| compound | system | functional | remark | base-10 logarithm of the TiSi2(001)-to-SiO2 uptake rate ratio at 150 °C |
|---|---|---|---|---|
| bare C54-TiSi2(001) vs. a-SiO2 (4.1 OH/nm²) | initial uptake of tricarbonyl(trimethylenemethane)ruthenium after the inhibitor trimethoxy(propyl)silane (100 Pa; a layer with a one-molecule gap in each cell wherever it stays), precursor partial pressure 10 Pa | transition-state theory on optB88-vdW//r2SCAN+rVV10 (no better than guessing on published processes) | r2SCAN+rVV10 missed its lab check on sticking probabilities; first steps on ideal surfaces, not a film's selectivity; one patch of a glass that a learned potential made; the reference surface relaxed to a lower form; the slab has a lower form; this approach missed its lab check on selectivity; uptake on TiSi2(001) is rough | 4.6 |